Computed values

bilayer of GaSe-type Ga2SSe (Se-Ga-Ga-S from the bottom) on GaSe in AbbA CaaC stacking, stacking written from the bottom layer up, anion sites capitalized, lattice mismatch fully accommodated by strain by r²SCAN+rVV10 (remark: not checked against measurements) -> relative energy with respect to AbbA BccB stacking -0.27 meV per unit cell, vertical separation between the closest atomic planes of neighboring layers 3.320 angstrom, electrostatic potential difference (vacuum above minus vacuum below) -204.4 mV, interlayer shear phonon frequency with the layers treated as rigid 13.3 cm⁻¹, ω_LBM (rigid layers) 25.4 cm⁻¹, interlayer electron transfer (bottom to top) -0.58 ×10¹² cm⁻²
adsorbate-free Mo(110), Hf atom (bonded to 4 N) of intact adsorbed Hf(NEtMe)4, surface concentration Γ = 0.65 nm⁻² by PBEsol ΔSCF on r²SCAN+rVV10 geometries (remark: not checked against measurements; less sure for a transition metal in a compound) -> core-level Hf 4f7/2 binding-energy shift (relative to Hf bonded to 4 N in gaseous Hf(NEtMe)4, after adding the adsorbate-free surface's work function) 0.00 eV
single Sn atom adsorbed at an A-type, square-microfaceted step of Ti(0001) by transition-state theory on PBEsol (remark: the same calculation in r2SCAN+rVV10 missed its lab check on barriers; the prefactor is assumed, and may be tenfold off; only a scale, as the barrier is under 3 kT) -> exchange-mediated step-descent rate per path, 400 °C 1.1e+11 s⁻¹
formation of Ir(CH₂CHCH₂)₂* and CH₂CHCH₂* from Ir(CH₂CHCH₂)₃* on iridium (111) precovered with NH at an areal density of 5.6 × 10¹⁴ cm⁻², 1.61 nm² surface supercell by harmonic transition-state theory on RPBE//rev-vdW-DF2 (remark: the layer has a lower arrangement that the search missed; the search may have missed a lower arrangement of the layer; no saddle, and the path may rise further; may be too fast, as any rise to the separated fragments isn't counted; the reactant is unbound in this method, so this means little) -> log10(kf/s⁻¹) at 200 °C -1.2, log10(kf/s⁻¹) at 300 °C 1.1, log10(kf/s⁻¹) at 400 °C 2.7